| formula | space group | system | functional | remark | result |
|---|---|---|---|---|---|
| O-site N in amorphous Ga-Zn mixed oxide ([Ga]:[Zn] = 2:1) | - | at an O site originally bonded to Ga at 1.85 Å, Ga at 1.92 Å, Zn at 2.20 Å, Zn at 2.24 Å, Fermi level at the conduction band minimum, against ½N2 and ½O2 | r2SCAN | a learned potential made the glass; not checked against measurements, and a related check on crystals missed; a single hole may be bound too weakly; one site in one model; may include the glass's own relaxation | defect formation energy, q = 0 4.74 eV |
| cubic copper | Fm-3m, cubic | interstitial N-N pair, 108-site supercell | RPBE on rescaled r2SCAN geometries | not checked against measurements | E_bind for the most energetically favourable geometry found (positive if bound) 0.139 eV |
| amorphous In-Zn oxide (In:Zn = 2:1) | - | H atom (neighbours Zn at 1.56 Å (which has 3 O), In at 1.99 Å (3 O), In at 2.36 Å (5 O); nearest O at 2.53 and 2.54 Å) at an O vacancy holding one H (charge -1; as H on metal; the missing O was bonded to 3 In and 1 Zn; nearest metals In at 1.8 Å, In at 2.0 Å, Zn at 2.1 Å, In at 3.2 Å and In at 3.4 Å) | HSE06 on r2SCAN geometries | such values missed their lab check, which had only other elements; a learned potential made the glass; it may ionize in a larger cell; metals trap two of the electrons, and in HSE06 such forms are almost never as stable as charge +1; includes a lasting rearrangement of the glass | C_Q(²H) 0.063 MHz; quadrupolar asymmetry parameter ηQ 0.61 |
| Mo_6 cluster supported on a WSe2 monolayer | - | unreacted with the surface | HSE06+D3(BJ)//r2SCAN+rVV10 | the same calculation in r2SCAN+rVV10 missed its lab check; the program warned about an electronic state | energy of the heaped or upright form less the flat-lying form -1.32 eV |
| diamond cubic Si | Fd-3m | Sb on Si's site next to interstitial C, charge 0, spin 1/2, about Cs symmetry, nucleus: Si with 4 Si at 2.33 to 2.36 Å, 3.71 Å from the atom with the most spin, mean of 2 alike | r2SCAN on HSE06 geometries | the isotropic part lacks core polarization | Si-29 contact hyperfine constant -22.8 MHz; anisotropic ²⁹Si hyperfine constant b (A∥ = a + 2b) -3.09 MHz |
| gas-phase dissociative ionization e⁻ + SnMeI3 → SnI3⁺ + CH3 + 2 e⁻ | - | - | B2GP-PLYP-D3(BJ)//ωB97X-D3(BJ) | not checked against measurements | thermodynamic threshold (T = 0 K) 10.19 eV |
| cubic LiAg2Ge | Fm-3m, cubic | averaged over orientations, single crystal with fully diffuse surfaces | PBEsol + a Boltzmann size-effect model | not checked against measurements; its bulk resistivity comes from a calculation that missed its lab check | thin-film resistivity at 295 K and 5 nm thickness 22.2 μΩ·cm; thin-film resistivity at 295 K and 10 nm thickness 16.9 μΩ·cm; thin-film resistivity at 295 K and 20 nm thickness 14.0 μΩ·cm; thin-film resistivity at 295 K and 50 nm thickness 12.4 μΩ·cm |
| amorphous phase of In-Ga-Zn-O with 4:2:3 cation stoichiometry | - | O atom (bonded to 2 In and 1 Ga; 3.14 Å from the defect) at an O vacancy (charge 0; the missing O was bonded to 3 In and 1 Zn; nearest metals In at 1.7 Å, In at 2.1 Å, Zn at 2.4 Å, In at 2.7 Å and Zn at 3.1 Å) | HSE06 on r2SCAN geometries | such values missed their lab check; a learned potential made the glass; it may ionize in a larger cell | ¹⁷O quadrupolar coupling constant C_Q 4.52 MHz |
| non-crystalline Si3N4 with 4.3 surface NH2 and 4.3 surface NH per square nanometer | - | bis(tert-butylimido)bis(dimethylamido)molybdenum adsorbed on a full inhibitor layer of acetic acid (bound by AcOH + NH2* → C2H3O2* + NH3; 4.3 per nm²), 1.16 nm² cell | transition-state theory on r2SCAN+rVV10 | not checked against measurements; crowded by its periodic images; one patch of a glass that a learned potential made; the slab has a lower form; with estimated vibrations | Arrhenius activation energy of molecular desorption at 250 °C 0.84 eV; base-10 logarithm of the Arrhenius A factor for non-dissociative desorption in s⁻¹ at 250 °C 19.7; 150 °C rate constant for desorption as the intact molecule, as log10(k/s⁻¹) 9.7; 250 °C rate constant for desorption as the intact molecule, as log10(k/s⁻¹) 11.7; 350 °C rate constant for desorption as the intact molecule, as log10(k/s⁻¹) 12.9 |
| the gas-phase dissociative electron attachment e⁻ + GeMeBr2 → GeMeBr⁻ + Br | - | - | r2SCAN-D4//ωB97X-D3(BJ) | not checked against measurements | thermodynamic threshold (T = 0 K) 1.08 eV |
| the gas-phase dissociative ionization e⁻ + WF5(NCO) → WF4(NCO) + F⁺ + 2 e⁻ | - | - | r2SCAN-D4//ωB97X-D3(BJ) | not checked against measurements | thermodynamic threshold (T = 0 K) 22.74 eV |
| monoclinic IGZO | P2/m, monoclinic | Sn substituting for Ga paired with N substituting for O, Ga and Zn ordered in rows, charge +1, spin 1/2, on the O site with 2 Ga and 2 Zn at a mean 2.03 Å, about C1 symmetry, nucleus: Zn with 4 O at 1.93 to 2.04 Å, 2.52 Å from the atom with the most spin | DD-PBE0 on HSE06 geometries | - | Voronoi spin population of the atom 0.017 electrons |
| the gas-phase ion-pair formation e⁻ + HfCl3(NH2) → HfCl2(NH2)⁺ + Cl⁻ + e⁻ | - | - | PBE0-D3(BJ)//ωB97X-D3(BJ) | not checked against measurements | thermodynamic threshold (T = 0 K) 8.78 eV |
| gaseous Al(CF3) | - | name: (trifluoromethyl)aluminium | binary-encounter-Bethe (BEB) theory on Hartree-Fock orbitals with an ωB97M-V threshold | not checked against measurements | total electron-impact ionization cross section at 70 eV 7.12 Å²; total electron-impact ionization cross section at 100 eV 7.26 Å²; total electron-impact ionization cross section at 200 eV 6.25 Å²; total electron-impact ionization cross section at 500 eV 3.97 Å²; total electron-impact ionization cross section at 1000 eV 2.49 Å² |
| OH-terminated amorphous Ta2O5 (4.7 OH nm⁻²) | - | (cyclopentadienyl)tris(dimethylamido)hafnium adsorbed, 1.27 nm² cell | transition-state theory on r2SCAN+rVV10 | not checked against measurements; one patch of a glass that a learned potential made; the slab has a lower form | Arrhenius activation energy of molecular desorption at 250 °C 1.88 eV; base-10 logarithm of the Arrhenius A factor for non-dissociative desorption in s⁻¹ at 250 °C 21.9; 150 °C rate constant for desorption as the intact molecule, as log10(k/s⁻¹) -0.4; 250 °C rate constant for desorption as the intact molecule, as log10(k/s⁻¹) 3.9; 350 °C rate constant for desorption as the intact molecule, as log10(k/s⁻¹) 6.8; 450 °C rate constant for desorption as the intact molecule, as log10(k/s⁻¹) 8.8 |
| CH3CNHCH3 adsorbed on Ni-terminated δ-Ni2Si(100) (axes b < a < c) | - | - | rev-vdW-DF2 | this method missed its lab check | formation energy w.r.t. CH4(g) + NH3(g) + H2(g) 2.20 eV |